First-principles data

## heavily V-doped ZnO (P6₃mc) at a doping level of 5.9×10²⁰ cm⁻³ (1.39% of Zn replaced), periodic dopants in charge state q = 0, undoped lattice parameters from r2SCAN, w/o SOC
r²SCAN results
remark: not checked against measurements
V contribution to the conduction band minimum: 0.5 %
energy of the minority-spin conduction band edge relative to the majority-spin edge: 0.008 eV

## isolated slab with 6 metal-atom layers built from bulk P21/c HfO$_2$ in the (001) orientation, dopants in the second cation layer: 1 Be for Hf and 1 O vacancy in a bare 2×1 cell of 53 Å²
PBEsol on r2SCAN+rVV10 geometries results
remark: not checked against measurements
doping energy per Be atom, wurtzite BeO source and m-HfO$_2$ sink: 1.676 eV per Be
doping-induced change in the vacuum level difference (dopant-side surface minus opposite surface): 0.43 eV

## indium zinc oxide (amorphous, 5 In per 1 Zn), In atom (neighbours O at 2.02, 2.14, 2.23 and 2.36 Å; H at 1.75 Å; nearest metal In at 3.16 Å; 1.75 Å from the defect) at an O vacancy with one H 2.1 Å away (charge -1; as H on metal; the missing O was bonded to 3 In; the metals nearest to the vacant site are In at 1.7 Å, In at 1.8 Å, In at 2.2 Å, In at 3.6 Å and In at 3.9 Å)
r²SCAN results
remark: such values missed their lab check, which had only other elements; a learned potential made the glass; the structure isn't a minimum in HSE06; metals trap two of the electrons, and in HSE06 such forms are almost never as stable as charge +1
indium-115 quadrupolar coupling C_Q: -417 MHz
η$_Q$: 0.67

## the second intermediate in the aqueous cleavage of the Si-O bond of Si-OH at a corner of the cube Si8O12, whose other corners bear H (a cluster model of SiO2) by water, 3 further explicit waters, in pure water, associative path; at this point: adduct
ωB97M-V/SMD//B3LYP-D4 results
WBI(Si–O_leaving): 0.72
intrinsic atomic orbital (IAO) charge on the Si center: 1.88 e
IAO charge q(O) of the leaving atom: -0.92 e

## reaction CH$_3$C(O)OOH + [SiF$_3$(BH$_3$)]⁻ → CH$_3$COOH + [SiF$_3$(OBH$_3$)]⁻ in aqueous solution, 1 molar in pure water, molecules treated as undissociated, explicit solvent omitted
ωB97M-V/C-PCM//B3LYP-D4 results
remark: checked against only a few measurements
Gibbs free energy change for the reaction at 25 °C: -447.3 kJ mol⁻¹

## silicon vacancy close to the Si(001)/HfSiO$_4$ interface, on the Si side, 4.6 Å from interface 1 (HfSiO$_4$ on the top (001) face of Si), site with 4 Si nearest neighbors
HSE06 results
remark: one site in one model; a nearby site is lower; a lower state of another sort isn't counted; not converged with the cell's size; this method missed its lab check; includes rebonding
optical (vertical) transition level ε$_{opt}$(-1→-2) above the valence band edge of Si: 1.34 eV
lattice relaxation energy following the vertical -1 → -2 transition: 0.28 eV
optical (vertical) transition level ε$_{opt}$(-2→-1) above the valence band edge of Si: 0.85 eV
lattice relaxation energy following the vertical -2 → -1 transition: 0.20 eV
mass-weighted structural difference between the equilibrium geometries in charge states -1 and -2: 3.0 amu^½ Å

## TiN (space group Fm$\bar{3}$m), ordered substitutional alloy with Mo occupying 1/8 of the Ti sites, neutral Ti7MoN8 cell of symmetry Fm-3m, in tension along [100], other stresses relaxed
r²SCAN results
transverse strain along [010] at 1% tensile strain: -0.2 %
transverse strain along [010] at 2.5% tensile strain: -0.4 %
transverse strain along [010] at 5% tensile strain: -0.8 %
transverse strain along [010] at 7.5% tensile strain: -1.1 %
transverse strain along [010] at 10% tensile strain: -1.5 %
transverse strain along [010] at 12.5% tensile strain: -1.8 %

## gaseous Al(O2CH)2, name: bis(formato)aluminium
binary-encounter-Bethe (BEB) theory on G0W0 levels//ωB97X-D3(BJ) results
remark: not checked against measurements
electron-impact total ionization cross section (TICS) at 50 eV: 11.1 Å²
electron-impact total ionization cross section (TICS) at 70 eV: 12.3 Å²
electron-impact total ionization cross section (TICS) at 100 eV: 12.4 Å²
electron-impact total ionization cross section (TICS) at 200 eV: 10.4 Å²
electron-impact total ionization cross section (TICS) at 500 eV: 6.44 Å²
electron-impact total ionization cross section (TICS) at 1000 eV: 3.98 Å²